formula; symmetry; method; result
Nd2USe5; Pnma; r²SCAN+rVV10; "elastic constant (C44) 40.9 GPa; elastic constant (C55) 35.3 GPa; elastic constant (C66) 36.4 GPa"
La2Rh3GeSi4; P-4m2; r²SCAN; states at the Fermi level 0.45 per eV per atom
Sc4RhAu2Zn; R-3m; r²SCAN; "states at the Fermi level per eV per atom of its element (Sc 3d) 0.75; states at the Fermi level per eV per atom of its element (Rh 4d) 0.34; states at the Fermi level per eV per atom of its element (Au 5d) 0.12; states at the Fermi level per eV per atom of its element (Zn 3d) 0.012"
Ag2RuF6; P42/mnm; r²SCAN; "effective density of valence states at 300 K 3.5e+20 per cm³; distance to the next valence band of its spin 0.10 eV; distance to the valence top of the other spin 0.48 eV"